[G0W0 with spin-orbit coupling] CaZn2AsP (space group P2/m): computed energy band gap = 1.52 eV
[DFT-HSE06] Ca2ScSbO6 (space group R3): computed energy band gap = 5.91 eV